Simulation summary

near-interface V_O at the cation-terminated In0.5Ga0.5As(001)/Al2O3 interface, 0.8 Å into the amorphous Al2O3 from interface 2, the lower cation-terminated (001) face of In0.5Ga0.5As against Al2O3, at a site bonded to 1 Al + 1 Ga + 1 In
functional: HSE06
remark: one site in one model; one charge is only metastable; includes a wider rearrangement of the stack; this method missed its lab check; includes rebonding
mass-weighted atomic displacement on charge capture or emission, ΔQ (0/-2): 12.7 amu^½ Å

amorphous InGaZnO_x (In/Ga/Zn molar ratio 1/3/6), 11 non-hydroxyl O atoms (those within 4 Å of the defect) at interstitial H (charge -1; as a hydroxyl; nearest metals Zn at 2.5 Å, Zn at 2.6 Å, Zn at 2.7 Å, Ga at 2.8 Å and Ga at 2.8 Å)
functional: r2SCAN
remark: not checked against measurements; a learned potential made the glass; metals trap two of the electrons, and in HSE06 such forms are almost never as stable as charge +1; without the cell's charged background, about 0.2 eV higher per unit of positive charge
average defect-induced change in the initial-state O 1s binding energy of the same atoms: 0.00 eV

gas-phase DEA reaction WF(OH) + e⁻ → W(OH)⁻ + F
functional: PBE0-D3(BJ)//ωB97X-D3(BJ)
remark: not checked against measurements; a ground state's spin is unsure
thermochemical onset at 0 K: 5.30 eV

SiO2 on Si(001) (model 4), Si dangling bond (backed by three Si, a centre of the Pb family) near the interface, 1.3 Å into the Si from interface 1
functional: TASK
remark: one site in one model; the same calculation in HSE06 failed its lab check
(0/-1) charge transition level above the Si VBM: 0.80 eV

fluorinated α-Al2O3(0001), with 10.2 F per nm², reaction Al* + F* + HI(g) → AlI* + HF(g) at a top Al atom (originally bonded to 3 F and 3 O), in a rebuilt form of the surface, 1.37 nm² cell
functional: RPBE//r2SCAN+rVV10
remark: not checked against measurements; the starting site has a lower form; the surface has many rebuilt forms, and lower ones may exist
ligand uptake energy (negative = exothermic): 0.57 eV

monoclinic InGaZnO4 (space group P2/m, No. 10), (V_{Ga}–H_{i}) defect complex, Ga and Zn ordered in rows, charge -1, spin 1/2, about C1 symmetry, nucleus: Ga with 5 O at 1.86 to 2.18 Å, 1.89 Å from the atom with the most spin
functional: DD-PBE0 on HSE06 geometries
remark: this charge is never the stable one
⁶⁹Ga quadrupole coupling constant: -11.7 MHz
Voronoi spin population of the atom: -0.010 electrons

a free-standing (011) film of 10 cation layers cut from polar orthorhombic (Pca21) Hf0.5Zr0.5O2, polar axis c, Hf and Zr in alternate planes, bare
functional: r2SCAN+rVV10
remark: not checked against measurements; it may have no barrier to the lower form; only metastable
average metal–oxygen bond distance for O bonded to 2 cations at the negatively poled surface: 2.00 Å
mean atoms-in-molecules (AIM) charge per O atom bonded to 2 cations at the negative (P−) polar face: -1.25 e
average metal–oxygen bond distance for O bonded to 3 cations at the negatively poled surface: 2.12 Å
mean atoms-in-molecules (AIM) charge per O atom bonded to 3 cations at the negative (P−) polar face: -1.31 e

otherwise H-saturated Ge(110) surface, band of the bend of GeH bonded to three Ge (4 modes per cell) at the reacting site before the step SiH3* → SiH* + H2(g) (at two bonded surface atoms (Ge-SiH3 and Ge-H)), 1.4 nm² cell
functional: rev-vdW-DF2
remark: not checked against measurements
infrared intensity per cell for polarization perpendicular to the surface: 1.4 km/mol

alpha-quartz SiO2, (H_{i}–O_{i}) defect complex, charge +1, atom: O with 1 O at 1.46 Å and 2 Si at 1.75 to 1.76 Å, bonded to the defect's own O
functional: r2SCAN ΔSCF
remark: such values missed their lab check
initial-state component of the oxygen 1s XPS chemical shift, referenced to the defect-free host: 4.75 eV

cyclo[CH(SiH3)CHCHCHCH] adsorbed on Sc/Si-terminated ScSi(010) (axes c < a < b)
functional: r2SCAN+rVV10//rev-vdW-DF2
remark: the same calculation in rev-vdW-DF2 missed its lab check; the program warned about an electronic state
surface binding energy of the adsorbate, Eb (negative if bound): -2.29 eV
ΔEf (vs. SiH4(g), CH4(g), H2(g)): 4.47 eV

unsupported ultrathin film of rutile-phase GeO2 (P42/mnm) consisting of 4 cation planes parallel to (110), 2×1 cell, with 2 H2O taken up on each face per 36 Å² cell
functional: PBEsol on r2SCAN+rVV10 geometries
remark: not checked against measurements
formation energy from bulk rutile (P42/mnm) and free H2O molecules at 0 K: -74.2 meV per cation

gaseous 1-C6H12, name: 1-hexene
functional: ωB97M-V//ωB97X-D3(BJ)
positive-ion energy change on relaxing from the neutral's geometry: -0.31 eV

aqueous cleavage of the Si-O bond of Si(OH)3-OH by H2O2 (keeping its O-O bond), 3 further explicit waters, etchant at 1 mol/L, associative path
functional: r2SCAN-D4/SMD//B3LYP-D4
remark: this method missed its lab check
free energy of the pre-reaction complex with respect to the isolated reactants at 25 °C: 11.2 kJ mol⁻¹
ΔG of the first intermediate (adduct) vs. separated reactants at 25 °C: 60.2 kJ mol⁻¹
ΔG(IM2) relative to isolated reactants (adduct, T = 25 °C): 56.0 kJ mol⁻¹
Gibbs free energy of the third intermediate (adduct) relative to the separated reactants at 25 °C: 54.8 kJ mol⁻¹
ΔG(TS3, Si–O cleavage) vs. separated reactants at 25 °C: 61.3 kJ mol⁻¹
G(product complex) − G(separated reactants) at 25 °C: 21.5 kJ mol⁻¹

CH3C(O)NC* dissociation into CH3* and CNCO* on Co(0001)
functional: harmonic transition-state theory on rev-vdW-DF2
remark: this method missed its lab check on barriers
log10 of the forward rate coefficient in s⁻¹ at 200 °C: -6.2
log10 of the forward rate coefficient in s⁻¹ at 300 °C: -2.9
log10 of the forward rate coefficient in s⁻¹ at 400 °C: -0.6
log10 kb (s⁻¹ per site, unit coverages) at 300 °C: 1.3

1,3-diisopropyltriazene adsorbed on bare Cu(111), coverage 0.67 per nm², intact
functional: r2SCAN+rVV10
length of the shortest adsorbate-to-surface N-Cu bond: 2.02 Å
largest adsorption-induced change in N-N bond length: -0.049 Å
maximum change in C–N bond length upon adsorption: 0.027 Å
maximum change in N–H bond length upon adsorption: 0.020 Å

amorphous InGaZnO_x (In/Ga/Zn molar ratio 2/2/1), Zn atom (bonded to 4 O; 3.41 Å from the defect) at interstitial H (charge +1; as a hydroxyl; nearest metals Ga at 2.4 Å, In at 2.5 Å, Ga at 2.7 Å, Ga at 2.8 Å and In at 3.2 Å)
functional: r2SCAN
remark: not checked against measurements; a learned potential made the glass; without the cell's charged background, about 0.2 eV higher per unit of positive charge; with the core hole its sign may differ
initial-state Zn 1s core-level shift (CLS) from the mean Zn binding energy in the defect-free film: 0.01 eV
initial-state ΔBE(Zn 1s) vs. the same atom without the defect: -0.02 eV

(-3 -4 1)//(1 2 -1) asymmetric boundary (88°) in FeB-structured TiSi
functional: r2SCAN
interface excess volume per area: 0.14 Å
shortest Si–Si interatomic distance: 2.25 Å
shortest Si-Ti contact: 2.40 Å
shortest Ti–Ti interatomic distance: 2.80 Å

gas-phase DEA reaction TaO2H + e⁻ → Ta(O)H⁻ + O
functional: CCSD(T)//ωB97X-D3(BJ)
remark: not checked against measurements; spin-contaminated
thermochemical onset at 0 K: 5.82 eV

structurally amorphous Ti54C36N10, melt-quenched
functional: r2SCAN on PBEsol geometries
remark: some light atoms bonded to each other; a learned potential made the glass
g(EF): 0.45 states/(eV atom)

otherwise bare Si(001)-2×1 with one Ge atom in the nearest like top site that isn't bonded to the site, reaction H* + H* → H2(g) (recombinative desorption) at the two atoms of one dimer (Si-H and Si-H), 2.36 nm² cell
functional: HSE06-D3(BJ)//r2SCAN+rVV10
remark: not checked against measurements
reaction energy to the separated products: 2.02 eV
reaction energy to the adsorbed products, before desorption: 1.92 eV
desorption energy E_des (gaseous product): 0.10 eV

amorphous InGaZnO_x (In/Ga/Zn molar ratio 1/4/1), H atom (neighbours Ga at 1.59 Å (which has 3 O), Ga at 1.92 Å (5 O); nearest O at 2.46 and 2.57 Å) at an O vacancy holding one H (charge 0; as H on metal; the missing O was bonded to 1 In and 3 Ga; nearest metals Ga at 1.8 Å, Ga at 2.0 Å, Ga at 2.4 Å, In at 2.5 Å and Ga at 3.3 Å)
functional: LAK on r2SCAN geometries
remark: a learned potential made the glass; this form is never the stable one in HSE06
Ns↑ − Ns↓ in the atom's PAW sphere: 0.000 electrons

zinc blende AlN co-doped with 12.5% Ca and 12.5% Ti on the cation sites, stress-free, one quasi-random Al36Ca6Ti6N48 cell
functional: HSE06 on r2SCAN+rVV10 geometries
remark: not checked against measurements
VBM relative to wurtzite, aligned at the anions: -0.22 eV
LUMO level relative to the wurtzite phase's LUMO, aligned at the anions: 0.13 eV

the aqueous cleavage of the Ge-O bond of Ge(OH)3-OSiH3 (a cluster model of SiGe's oxide) by H2SO4, 3 further explicit waters, etchant at 1 mol/L, its parts already together, an alternative to the lowest path found, associative path
functional: LC-ωPBE-D3(BJ)/SMD//B3LYP-D4
remark: this method missed its lab check; rough, as a constrained structure stands in for a saddle
Gibbs free energy of activation ΔG‡ at 25 °C for the greatest climb from the reactants or any previously reached minimum: 45.3 kJ mol⁻¹

electron-induced dipolar dissociation of gaseous W(O)H into O⁻ and WH⁺
functional: B2GP-PLYP-D3(BJ)//ωB97X-D3(BJ)
remark: not checked against measurements
thermochemical onset at 0 K: 13.90 eV